Calculated properties

Ba2AlNbO6 (space group P63/mmc) by DFT-r2SCAN => ρ 6.22 g/cm^3, E_hull (compound itself excluded from the hull) 23 meV per atom, cohesive energy per atom 6.33 eV atom⁻¹
triclinic MoAs2S (space group P-1, #2) by DFT-r2SCAN => volume per atom 20.5 Å3/atom
Co2P (space group P4/nmm) by DFT-r2SCAN => formation energy per atom -0.36 eV atom⁻¹; vs experimental value: Co2P (Pnma): formation enthalpy -196 kJ/mol (298 K)
AcSi2 (space group P6/mmm) by DFT-PBEsol => formation energy per atom -0.60 eV atom⁻¹
triclinic Sb16S3F42 (space group P1, #1) by r²SCAN+rVV10 => formation energy per atom -2.31 eV atom⁻¹
orthorhombic sodium magnesium oxide (Na2MgO2) (space group Immm, #71), He_i by DFT-r2SCAN => single-atom helium binding energy in the host -0.32 eV, V(host + one He atom) − V(host) 2.1 Å3, change in the cell's net magnetic moment due to a single helium interstitial 0.00 μ_B
rhombohedral lanthanum nickel fluoride (LaNiF6) (space group R-3, #148) by HSEsol => largest local moment 2.27 μ_B, Js 0.00 T, min(E_non-FM) − EFM -2 meV per magnetic atom
quaternary Heusler MnCoRhSn, V_Co[0] by DFT-r2SCAN => vacancy-induced change in total magnetic moment -1.28 μ_B
Cs2Cu2TiGeO6 (space group P2/c) by r²SCAN+rVV10 => volume per atom 17.9 Å3/atom
tetragonal Ni7Pt4Zn2In3N2 (space group P4/mmm, #123) by DFT-r2SCAN => volume per atom 12.8 Å3/atom
monoclinic InGeSiAs (space group Cc, #9) by DFT-r2SCAN => volume per atom 24.5 Å3/atom
trigonal gold indium antimonide (Au4In3Sb3) (space group P3m1, #156), (01-11) slab by DFT-r2SCAN => surface energy σ 0.55 J/m²